Calculated properties

At the r2SCAN+rVV10 level, isolated Bi atom on substrate-free 1H-WSe2 single layer with a through-thickness Se divacancy, one Se atom missing from each face at the same lateral site (remark: this method missed its lab check) shows an E_b at the lowest-energy site, relative to the free atom (positive = bound) of 2.29 eV, a saddle-point energy for passing through, measured from the free-atom limit of 0.70 eV, an adsorption energy at the most stable site relative to bulk Bi, negative if more stable than the bulk of 0.25 eV, an energy at the through-sheet saddle point with respect to bulk bismuth of 3.25 eV, a ΔE at the most stable site, relative to an adatom on the defect-free sheet of -2.00 eV and an energy relative to an adatom on the pristine sheet at the transition state for passing through of 0.99 eV. According to RPBE on r2SCAN+rVV10 geometries, one Au atom on a free-standing octahedral (1T) ZrS2 monolayer missing one S atom from its upper face (remark: the same calculation in r2SCAN+rVV10 missed its lab check) has an E_b at the lowest-energy site, relative to the free atom (positive = bound) of 2.97 eV, a saddle-point energy for passing through, measured from the free-atom limit of -0.05 eV, a ΔE at the most stable site, relative to an adatom on the defect-free sheet of -2.21 eV and an energy relative to an adatom on the pristine sheet at the transition state for passing through of 0.70 eV. According to PBEsol on rescaled r2SCAN geometries, a pair of substitutional zinc (replacing copper) and interstitial oxygen atoms in cubic Cu (copper) [Fm-3m] (periodic simulation cell of 108 sites) (remark: not checked against measurements) has an E_bind for the most energetically favourable geometry found (positive if bound) of 0.061 eV. According to r2SCAN+rVV10, one K atom on free-standing graphene with a single C vacancy (remark: this method missed its lab check) has an E_b at the lowest-energy site, relative to the free atom (positive = bound) of 2.53 eV, a saddle-point energy for passing through, measured from the free-atom limit of 6.23 eV, an adsorption energy at the most stable site relative to bulk K, negative if more stable than the bulk of -1.61 eV, an energy at the through-sheet saddle point with respect to bulk potassium of 7.15 eV, a ΔE at the most stable site, relative to an adatom on the defect-free sheet of -1.08 eV and an energy relative to an adatom on the pristine sheet at the transition state for passing through of 7.69 eV. According to r2SCAN+rVV10, one Sc adatom on a free-standing one-layer h-BN sheet with a single B vacancy whose 3 rim atoms are O in place of the host atoms (remark: this method missed its lab check) has an E_b at the lowest-energy site, relative to the free atom (positive = bound) of 1.43 eV, a saddle-point energy for passing through, measured from the free-atom limit of 0.46 eV, an adsorption energy at the most stable site relative to bulk Sc, negative if more stable than the bulk of 2.77 eV, an energy at the through-sheet saddle point with respect to bulk scandium of 4.66 eV, a ΔE at the most stable site, relative to an adatom on the defect-free sheet of -0.78 eV and an energy relative to an adatom on the pristine sheet at the transition state for passing through of 1.11 eV. According to PBEsol on rescaled r2SCAN geometries, interstitial N paired with interstitial O in cubic Al (aluminum) [Fm-3m] (108-site cell, d(N–O) = 2.75 Å, 1 host neighbor in common, CN(N–Al) = 4, CN(O–Al) = 4) (remark: not checked against measurements; takes r2SCAN's k-mesh correction, which is too large for this functional; the interaction reaches far, so further shells and periodic images may matter) has a binding energy (positive for attraction) of 0.321 eV. At the r2SCAN+rVV10 level, one silver atom on an unsupported 1H-MoS2 monolayer with two neighbouring columns of sulfur removed (remark: this method missed its lab check; a lower state that displaces an atom of the sheet isn't counted) shows an E_b at the lowest-energy site, relative to the free atom (positive = bound) of 2.89 eV, an adsorption energy at the most stable site relative to bulk Ag, negative if more stable than the bulk of 0.27 eV and a ΔE at the most stable site, relative to an adatom on the defect-free sheet of -2.02 eV. According to HSE06+rVV10 on r2SCAN+rVV10 geometries, one Hf atom on free-standing pristine monolayer 1H-MoTe2 (remark: the same calculation in r2SCAN+rVV10 missed its lab check) has an E_b at the lowest-energy site, relative to the free atom (positive = bound) of 6.53 eV. At the PBEsol on rescaled r2SCAN geometries level, the complex formed by two interstitial carbon atoms in cubic Rh (rhodium) [Fm-3m] (periodic simulation cell of 108 sites) (remark: not checked against measurements) shows an E_bind for the most energetically favourable geometry found (positive if bound) of -0.031 eV. At the HSE06+rVV10 on r2SCAN+rVV10 geometries level, single Na atom on suspended single-layer GaSe with one V_Se in the top face (remark: the same calculation in r2SCAN+rVV10 missed its lab check) shows an E_b at the lowest-energy site, relative to the free atom (positive = bound) of 1.76 eV, a saddle-point energy for passing through, measured from the free-atom limit of 1.30 eV, a ΔE at the most stable site, relative to an adatom on the defect-free sheet of -1.15 eV and an energy relative to an adatom on the pristine sheet at the transition state for passing through of 1.91 eV. According to RPBE on r2SCAN+rVV10 geometries, one Cr atom on free-standing monolayer 1H-WSe2 with one W vacancy (remark: the same calculation in r2SCAN+rVV10 missed its lab check) has an E_b at the lowest-energy site, relative to the free atom (positive = bound) of 8.37 eV and a ΔE at the most stable site, relative to an adatom on the defect-free sheet of -7.96 eV. At the RPBE on r2SCAN+rVV10 geometries level, one rhodium atom on an unsupported 1H-phase MoTe2 monolayer with one tellurium vacancy on the upper side (remark: the same calculation in r2SCAN+rVV10 missed its lab check) shows an E_b at the lowest-energy site, relative to the free atom (positive = bound) of 4.48 eV, a saddle-point energy for passing through, measured from the free-atom limit of -2.02 eV, a ΔE at the most stable site, relative to an adatom on the defect-free sheet of -1.98 eV and an energy relative to an adatom on the pristine sheet at the transition state for passing through of 0.48 eV.